Simulation summary

[HSE06] rhombohedral K2LiAlH6 [R-3m], Ba_K center, site 6c at 0 0 0.13: trap level Et − Ev (+/0) = 3.59 eV, trap depth Ec − Et (+/0) = 0.10 eV
[r2SCAN] MnPt0.25Rh0.75 [Pm-3m], random solid solution: mean nearest-neighbour Mn–Pt distance = 2.66 Å, mean nearest-neighbour Mn–Rh distance = 2.64 Å
[r2SCAN] tetragonal ordered Mg0.5Cd0.25Zn0.25S [I-42m], (110) facet, S termination above 2 Mg, from the bulk band edges: VBM depth below vacuum = 6.35 eV
[r2SCAN] delta3-molybdenum mononitride, (0001) facet, N termination above 4 Mo: E_vac − EF = 5.06 eV; vs observed: MoN (phase not stated): work function 5.33 eV (capacitor top electrode material)
[HSE06] bixbyite indium sesquioxide, O_i-Ti_In associate: total magnetic moment in charge state +2 = 1 μ_B, total magnetic moment in charge state +1 = 0 μ_B, total magnetic moment in charge state -1 = 0 μ_B
[HSE06] Cu2Zn0.5Mg0.5SiS4 [Pmn2_1], random solid solution: theoretical band-gap energy (incl. SOC) = 2.77 eV, theoretical band gap bowing parameter = 0.37 eV
[r2SCAN+rVV10] orthorhombic InSbSe3 [Pnma], (103) facet, Se termination above Sb, Se, 2 Se, Se, InSe and Sb, from the bulk band edges: EA = 4.21 eV
[r2SCAN+rVV10 with HSE06 band edges] triclinic ZnIn2TeSe3 [P1], V_In center, site 1a at 0.49 0.52 0.0, in the growth that favours it most (remark: further charges may be stable): E_form at the VBM (q = +3) = 2.37 eV, E_form at the VBM (q = +2) = 2.18 eV, E_form at the VBM (q = +1) = 2.34 eV, E_form at the VBM (q = 0) = 2.88 eV, E_form at the VBM (q = -1) = 3.39 eV, E_form at the VBM (q = -2) = 4.22 eV
[r2SCAN] cubic Sc2O3 [Ia-3], Zr on Sc's site next to Zr on Sc's site: metastable trap level Et − Ev (2+/+) = 3.95 eV, metastable trap level Et − Ev (+/0) = 3.92 eV
[r2SCAN] tetragonal Nb3B2 [P4/mbm], P in dilute solid solution (remark: it replaces B; with a chemical potential of -1.78 eV for the replaced atom): heat of solution ΔH_sol from the pure element = -2.37 eV
[r2SCAN+rVV10 with HSE06 band edges] trigonal Bi4In2S9 [P-3c1], V_Bi center, site 4d at 1/3 2/3 0.02, in the growth that favours it most (remark: further charges may be stable): formation energy ΔEf with the Fermi level at the center of the bandgap = 0.46 eV
[r2SCAN] orthorhombic Pr11Ni4In9 [Cmmm], (100) facet, 2 In (out of Ni2In2) termination above 2 Pr, Pr, 2 Ni (out of Ni2In2) and 2 In: surface energy = 1.10 J/m2
[r2SCAN+rVV10 with HSE06 band edges] defect chalcopyrite zinc aluminum telluride, F_Te center: trap level Et − Ev (+/-) = 1.36 eV, trap depth Ec − Et (+/-) = 1.08 eV
[HSE06] TlBe2(BO3)F2 [R32], (10-14) surface, ending in O over Be, from the bulk band edges: EA = 2.46 eV
[r2SCAN] chalcopyrite zinc germanium arsenide, (110) facet, ZnGeAs2 termination above ZnGeAs2, from the bulk band edges: EA = 4.43 eV; vs observed: ZnGeAs2 (chalcopyrite, I-42d): electron affinity 4.2 eV
[HSE06] diamond (carbon), Sn_C-B_C associate: trap level Et − Ev (+/0) = 1.27 eV, trap depth Ec − Et (+/0) = 4.03 eV, trap level Et − Ev (0/-) = 2.44 eV, trap depth Ec − Et (0/-) = 2.87 eV
[r2SCAN] orthorhombic Al4SnO7 [Pmn2_1]: volume per atom = 13.5 Å³ per atom
[r2SCAN] tetragonal dimolybdenum boride, V_B (q = 0) center, B-rich (remark: Another defect let the crystal relax to a form that is 6 meV per atom lower, so the crystal may be unstable, though in a metal so small a gain may come from the sampling of k-points): energy of formation with atoms fixed at their unrelaxed positions = 2.29 eV, change in net magnetic moment = 0.0 μ_B
[HSE06] Sn(O0.75S0.25)2 [P4_2/mnm], random solid solution (remark: The cell didn't keep the structure that is given, since its atoms moved up to 1.2 Å from their sites, so its values are those of a distorted form): theoretical band gap = 0.85 eV
[r2SCAN+U] rhombohedral FeIn(BO3)2 [R-3], (2-1-16) facet, O termination above B, O, O, O, FeIn and O, from the bulk band edges: VBM depth below vacuum = 7.05 eV
[HSE06] monoclinic VO3 [C2/m], (100) facet, VO2 termination above O, from the bulk band edges: VBM depth below vacuum = 8.32 eV
[r2SCAN+rVV10] orthorhombic Au2O(SeO3)2 [Pba2]: closest atomic contact between neighboring layers = 2.86 Å
[r2SCAN+rVV10] rocksalt yttrium antimonide [Fm-3m], (100) facet, YSb termination above YSb: isotropic surface stress f (tensile positive) = 1.2 N/m
[r2SCAN+U] La2NiPt0.5Ti0.5O6 [P21/c], random alloy: ΔE_mix = -0.2 meV per atom, mixing enthalpy interaction parameter = -0.010 eV per shared site, net spin moment ms = 0.00 μB/atom, density ρ = 7.46 g/cm3, volume in excess of the Vegard's law prediction = 0.0 %
[r2SCAN with HSE06 band edges] orthorhombic ErCuS2 [Pnma], F_S center, site 4c at 0.3 0.25 0.26 (remark: 4f levels left out): trap level Et − Ev (+/-) = 2.33 eV, trap depth Ec − Et (+/-) = 0.33 eV
[r2SCAN+rVV10] monoclinic Cd2ZrF8·6H2O [C2/c]: energy per unit area required to peel a layer from the bulk = 43.6 meV Å⁻², E_exfoliation = 70 meV per atom, rigid-layer exfoliation energy = 56.0 meV Å⁻², single-layer ionisation potential = 7.38 eV
[r2SCAN] monoclinic BeGeAsP [Cc], (010) facet, BeP termination above GeAs: surface energy = 1.03 J/m2
[HSE06] Al2O3, Sc migration by the vacancy mechanism, corundum, on Al's site, paired with a vacancy of Al, charge -3 (remark: this method missed its lab check): activation energy for 3D migration = 2.50 eV
[r2SCAN] tetragonal copper cadmium germanium selenide, (110) facet, Se termination above 2 Cu: E_vac − EF = 5.54 eV
[r2SCAN with HSE06 band edges] Hf3O3N2 [Cm], interstitial N: E_ZPL (electron capture, initial charge 0) = 2.60 eV, Franck–Condon shift for electron capture at charge 0 = 1.08 eV, average phonon energy for electron capture in charge state 0 = 76 meV, lower bound on the Huang–Rhys factor S for electron capture in charge state 0 = 14.2, classical ΔEb for nonradiative electron capture at charge 0 = 0.54 eV, Eem (radiative e⁻ capture, initial charge 0) = 1.53 eV
[HSE06] NiSc7Cl12 [R-3], (10-10) surface, ending in Cl over Cl, Cl, half a plane of Sc, ScCl, Cl, ScCl and NiSc, from the bulk band edges: EA = 3.18 eV
[HSE06] GaAlN2 [I-42d], (101) surface, ending in half a plane of N over Ga, from the bulk band edges: EA = 3.09 eV